DFT results

formula & system & theory & remark & calculated centroid of the second-lowest majority-spin W-d-derived gap state relative to E_VBM [eV] & calculated bottom of the second-lowest majority-spin W d level in the gap (above the valence band edge) [eV] & calculated top of the second-lowest majority-spin W d level in the gap (above the valence band edge) [eV] & filling of the second-lowest majority-spin W d level in the gap [%] & share on W of the second-lowest majority-spin W d level in the gap [%] \\
\hline
W-substituted rutile GeO2 (P42/mnm) ([W] = 1.5×10²¹ cm⁻³, 4.17% of Ge sites) & q = 0 dopants in a periodic supercell, undoped-host r2SCAN lattice parameters, site symmetry D2h, scalar-relativistic & HSE06 on r2SCAN geometries & not checked against measurements; another form is close in energy, and other methods may prefer it & 3.02 & 2.99 & 3.06 & 100 & 70 \\